Calculated properties

AlN [P6$_{3}$mc, no. 186], (10$\bar{1}$0) cleavage through a layer of substitutional Se on N sites, wurtzite structure, 1.62 Se per nm² or 1 per 4 primitive cells of the plane, neutral cell, cut between atomic planes 1.79 Å apart, with Al and N outermost on both sides by PBEsol on rescaled r2SCAN geometries (remark: not checked against measurements) => change in the rigid work of separation per Se atom (from the pure crystal's) -3.83 eV, peak traction (in rigid separation, estimated at r2SCAN's peak opening) 37.2 GPa, relative change in the peak traction (from the pure crystal's, estimated at r2SCAN's peak opening) -11.6 %